{"formula": "AlRu", "sg": "#221", "case": "Ga incorporated on the Al sublattice", "xc": "RPBE", "remark": "not checked against measurements", "formation energy above that of the most favorable Ga site, at the Ru-rich extreme where the formation energy of a native defect falls to zero [eV]": 0.00, "formation energy above that of the most favorable Ga site, at the Al-rich extreme where the formation energy of a native defect falls to zero [eV]": 0.40, "ΔE_f relative to the most stable Ga site (midpoint chemical potentials) [eV]": 0.00}
{"formula": "AlNi", "sg": "#221", "case": "Ga incorporated on the Ni sublattice", "xc": "GGA-PBEsol", "remark": "not checked against measurements", "formation energy above that of the most favorable Ga site, at the Ni-rich extreme where the formation energy of a native defect falls to zero [eV]": 2.33, "formation energy above that of the most favorable Ga site, at the Al-rich extreme where the formation energy of a native defect falls to zero [eV]": 0.34, "ΔE_f relative to the most stable Ga site (midpoint chemical potentials) [eV]": 1.33}
{"formula": "NiSi", "sg": "Pnma", "case": "Ga on Ni's site", "xc": "GGA-PBEsol", "remark": "not checked against measurements", "formation energy above that of the most favorable Ga site, at the Ni-rich extreme where the formation energy of a native defect falls to zero [eV]": 3.79, "formation energy above that of the most favorable Ga site, at the Si-rich extreme where the formation energy of a native defect falls to zero [eV]": 0.00, "ΔE_f relative to the most stable Ga site (midpoint chemical potentials) [eV]": 1.73}
{"formula": "CoSi₂", "sg": "#225", "case": "Ga incorporated on the Si sublattice", "xc": "r²SCAN", "remark": "not checked against measurements", "formation energy above that of the most favorable Ga site, at the Co-rich extreme where the formation energy of a native defect falls to zero [eV]": 0.00, "formation energy above that of the most favorable Ga site, at the Si-rich extreme where the formation energy of a native defect falls to zero [eV]": 0.38, "ΔE_f relative to the most stable Ga site (midpoint chemical potentials) [eV]": 0.00}